RPBE gives a (101) slab of SrSi (strontium monosilicide) (Pnma, No. 62) a ΔE_N (RPBE) of -0.98 eV.

r²SCAN predicts that TbNiAl (P-62m, No. 189) (remark: 4f moments left out) has a magnetic moment of 0.00 μB/atom.

r²SCAN gives θ-tantalum(III) nitride (P-6m2, No. 187) a formation energy per atom of -1.34 eV atom⁻¹. In experiments on TaN (phase not stated), the formation enthalpy is -252.3 kJ/mol (298 K).

r2SCAN+rVV10 predicts that ordered CsTe0.5S1.5 (Pnma, No. 62) has a formation energy per atom of -0.87 eV atom⁻¹.

r2SCAN+rVV10 predicts that SrSnAs2 (R-3m, No. 166) has a formation energy per atom of -0.60 eV atom⁻¹.

r²SCAN gives TiV2Fe5Ge2 (R-3m, No. 166) a cell volume per atom of 12.1 A^3/atom.

r²SCAN gives LuSiCN (R-3m, No. 166) a magnetic moment of 0.00 μB/atom.

r²SCAN predicts that CaThGe3 (Immm) has a formation energy per atom of -0.70 eV atom⁻¹.